According to r2SCAN+U, tetragonal KCrCl₂F (P4/mmm, #123) has a lightness (L*) of 43, an a* coordinate in CIELAB color space of -1, a b* value of 30 and a chroma (C*_ab) of 30.

At the DFT-r2SCAN level, tetragonal LiSrPdAs₂ (I4̄m2, #119) shows a lightness (L*) of 67, an a* coordinate in CIELAB color space of -1, a b* value of -4 and a chroma (C*_ab) of 5.

According to DFT-r2SCAN, tetragonal SrMg₂Si (P4/nmm, #129) has a lightness (L*) of 78, an a* coordinate in CIELAB color space of -6, a b* value of -3 and a chroma (C*_ab) of 7.

At the DFT-r2SCAN level, rhombohedral Rh₃In₃Ga (R3̄m, #166) shows a lightness (L*) of 79, an a* coordinate in CIELAB color space of 2, a b* value of 7 and a chroma (C*_ab) of 7.

At the DFT-r2SCAN level, rhombohedral Sr₃Ag₂ (R3̄, #148) shows a lightness (L*) of 83, an a* coordinate in CIELAB color space of 5, a b* value of 4 and a chroma (C*_ab) of 6.

According to DFT-r2SCAN, cubic CuIr₂S₄ has a lightness (L*) of 66, an a* coordinate in CIELAB color space of -2, a b* value of -1 and a chroma (C*_ab) of 2.

At the DFT-r2SCAN level, InGa2Sn (Cmcm) shows a lightness (L*) of 94, an a* coordinate in CIELAB color space of 0.00, a b* value of 0.00 and a chroma (C*_ab) of 1.

According to DFT-r2SCAN, Ca5LaS6 (C2/m) has a lightness (L*) of 37, an a* coordinate in CIELAB color space of -3, a b* value of -9 and a chroma (C*_ab) of 10.

According to r2SCAN+rVV10, monoclinic Bi₄As₃S (Pm, #6) has a lightness (L*) of 90, an a* coordinate in CIELAB color space of -1, a b* value of -1 and a chroma (C*_ab) of 1.

According to DFT-r2SCAN, orthorhombic Ca₃Ga₂Ge₂ (Immm, #71) has a lightness (L*) of 72, an a* coordinate in CIELAB color space of 0.00, a b* value of -4 and a chroma (C*_ab) of 4.

According to DFT-r2SCAN, orthorhombic Ru₆Al₅Si (Cmmm, #65) has a lightness (L*) of 58, an a* coordinate in CIELAB color space of 17, a b* value of -14 and a chroma (C*_ab) of 22.

At the r2SCAN+rVV10 level, tetragonal Ba₂Au₃ZnSb₄ (P4̄m2, #115) shows a lightness (L*) of 74, an a* coordinate in CIELAB color space of 0.00, a b* value of -2 and a chroma (C*_ab) of 2.

At the DFT-r2SCAN level, orthorhombic Y₅RhAu₂ (Pbam, #55) shows a lightness (L*) of 75, an a* coordinate in CIELAB color space of 1, a b* value of 10 and a chroma (C*_ab) of 10.

At the DFT-r2SCAN level, orthorhombic Ba₃Ag₂Ga₉ (Immm, #71) shows a lightness (L*) of 82, an a* coordinate in CIELAB color space of -1, a b* value of 1 and a chroma (C*_ab) of 1.

At the DFT-r2SCAN level, hexagonal Ca₂Mg₃Ag (P6₃/mmc, #194) shows a lightness (L*) of 92, an a* coordinate in CIELAB color space of -3, a b* value of 11 and a chroma (C*_ab) of 11.

At the DFT-r2SCAN level, Y2NiCu4Ga3 (P-4m2) shows a lightness (L*) of 84, an a* coordinate in CIELAB color space of -1, a b* value of 16 and a chroma (C*_ab) of 16.